DFT results

the aqueous cleavage of the In-O bond of In(OH)2(H2O)-OZn(OH)(H2O)2 (a cluster model of an oxide of In, Ga, Zn or Sn, such as IGZO or ITO) by H2O2 (keeping its O-O bond), 3 further explicit waters, etchant at 1 mol/L, a path on which the metal first binds the new group
functional: ωB97M-V/SMD//B3LYP-D4
remark: this method missed its lab check; includes the metal's uptake of water; the metal may hold too few waters; forms with a further bridge, which can be much lower, were left out
ΔG of the reactant complex vs. separated reactants (25 °C): -12.8 kJ mol⁻¹
G(TS1) − G(separated reactants) for In–O formation at 25 °C: -0.7 kJ mol⁻¹
ΔG for forming the first intermediate, with the bond unbroken and a new non-water ligand on the metal, from the separate reactants at 25 °C: -9.7 kJ mol⁻¹
second-intermediate free energy referenced to the free reactants (bond not yet broken, entering group other than water bonded to the metal, 25 °C): -12.8 kJ mol⁻¹
ΔG‡ for In-O bond cleavage via TS3 measured from the separated reactants at 25 °C: 18.1 kJ mol⁻¹
G_rel of the product complex (25 °C, reference: infinitely separated reactants): -0.1 kJ mol⁻¹

hydrolytic cleavage of the titanium–oxygen bond of the TiO2 model compound Ti(OH)3-OTi(OH)3 by H3O⁺ in aqueous acid, 6 additional explicit water molecules, 1 M etchant, hydrolysis
functional: ωB97M-V/SMD//B3LYP-D4
remark: this method missed its lab check; includes the metal's uptake of water; the metal may hold too few waters; forms with a further bridge, which can be much lower, were left out
ΔG of the reactant complex vs. separated reactants (25 °C): -44.2 kJ mol⁻¹
relative Gibbs free energy of the Ti–O cleavage TS at 25 °C (separated reactants = 0): 8.0 kJ mol⁻¹
G_rel of the product complex (25 °C, reference: infinitely separated reactants): -7.7 kJ mol⁻¹

aqueous cleavage of the Sn-O bond of Sn(OH)3-OIn(OH)2(H2O) (a cluster model of an oxide of In, Ga, Zn or Sn, such as IGZO or ITO) by H2O2 (keeping its O-O bond), 1 M etchant, 3 more waters treated explicitly, bond from the metal to the incoming group forms first
functional: PBE0-D3(BJ)/SMD//B3LYP-D4
remark: this method missed its lab check; includes the metal's uptake of water; the metal may hold too few waters; forms with a further bridge, which can be much lower, were left out
ΔG of the reactant complex vs. separated reactants (25 °C): -79.4 kJ mol⁻¹
G(TS1) − G(separated reactants) for Sn–O bond formation with H transfer at 25 °C: -53.7 kJ mol⁻¹
free energy at 25 °C of the intermediate with the bond unbroken and a new non-aqua ligand on the metal centre, relative to the isolated reactants: -78.4 kJ mol⁻¹
ΔG_TS2 relative to the free reactants (Sn-O breaking, T = 25 °C): -38.6 kJ mol⁻¹
G_rel of the product complex (25 °C, reference: infinitely separated reactants): -52.2 kJ mol⁻¹

the aqueous oxidation of the Si-Si bond of SiF2-Si on an edge of a ten-atom cage cut from silicon and capped with H, as on a (100) face (a cluster model of silicon) by H2O2 with HF, 3 further explicit waters, etchant at 1 mol/L, its parts already together, multistep oxidation
functional: r2SCAN-D4/SMD//B3LYP-D4
remark: this method missed its lab check
ΔG of the reactant complex vs. separated reactants (25 °C): 31.3 kJ mol⁻¹
ΔG of the adduct intermediate with respect to the separate reactants at 25 °C: 33.5 kJ mol⁻¹
Gibbs free energy of TS2 (Si–O formation, Si–Si and O–O cleavage, H transfer) relative to the separated reactants at 25 °C: 23.4 kJ mol⁻¹
G_rel of the product complex (25 °C, reference: infinitely separated reactants): -507.8 kJ mol⁻¹

aqueous acid etch step on an oxidized Mo nitride surface (cluster MoO2(OH)-NHMoO2OH, Mo-N bond hydrolyzed with H3O⁺), 3 additional explicit water molecules, 1 M etchant, hydrolysis
functional: r2SCAN-D4/SMD//B3LYP-D4
remark: this method missed its lab check; includes the metal's uptake of water; the metal may hold too few waters; forms with a further bridge, which can be much lower, were left out
ΔG of the reactant complex vs. separated reactants (25 °C): -6.1 kJ mol⁻¹
relative Gibbs free energy of the Mo–N cleavage TS at 25 °C (separated reactants = 0): 24.3 kJ mol⁻¹
G_rel of the product complex (25 °C, reference: infinitely separated reactants): -62.7 kJ mol⁻¹

hydrolytic cleavage of the silicon–germanium bond of the SiGe model compound SiH3-GeH3 by H3O⁺ in aqueous acid, 3 more waters included explicitly, 1 mol dm⁻³ etchant, proceeds directly with no adduct
functional: r2SCAN-D4/SMD//B3LYP-D4
remark: this method missed its lab check; probably too high, as the hydronium must stay beside the bond
ΔG of the reactant complex vs. separated reactants (25 °C): 33.5 kJ mol⁻¹
G_rel of the TS (Si–O formation + Si–Ge scission + 2 H transfers, 25 °C, zero at isolated reactants): 148.9 kJ mol⁻¹
G_rel of the product complex (25 °C, reference: infinitely separated reactants): -11.9 kJ mol⁻¹

hydrolysis of the Si–O bond in the SiO2 cluster model Si(OSiH3)2(OH)-OH by H2O in aqueous solution, 3 additional explicit water molecules, pure water, associative mechanism
functional: PBE0-D3(BJ)/SMD//B3LYP-D4
remark: this method missed its lab check
ΔG of the reactant complex vs. separated reactants (25 °C): 7.2 kJ mol⁻¹
G(TS1) − G(separated reactants) for Si–O formation at 25 °C: 58.6 kJ mol⁻¹
ΔG(INT1, adduct) at 25 °C relative to separated reactants: 50.1 kJ mol⁻¹
relative Gibbs energy of the adduct INT2 (25 °C, separated reactants as zero): 85.6 kJ mol⁻¹
Gibbs energy of the third reaction intermediate (adduct) minus the summed Gibbs energies of the individual reactants at 25 °C: 52.2 kJ mol⁻¹
G_rel of the product complex (25 °C, reference: infinitely separated reactants): 6.4 kJ mol⁻¹

aqueous oxidation of the Si-Si bond of SiF3-SiH2BH3⁻ (a cluster model of boron-doped silicon) by peracetic acid, 3 extra explicit H2O, [etchant] = 1 M, multistep oxidation pathway
functional: LC-ωPBE-D3(BJ)/SMD//B3LYP-D4
remark: this method missed its lab check
ΔG of the reactant complex vs. separated reactants (25 °C): 24.7 kJ mol⁻¹
ΔG of the adduct intermediate with respect to the separate reactants at 25 °C: 54.3 kJ mol⁻¹
Gibbs free energy of TS2 (Si–O formation, Si–Si and O–O cleavage, H transfer) relative to the separated reactants at 25 °C: 84.0 kJ mol⁻¹
G_rel of the product complex (25 °C, reference: infinitely separated reactants): -493.3 kJ mol⁻¹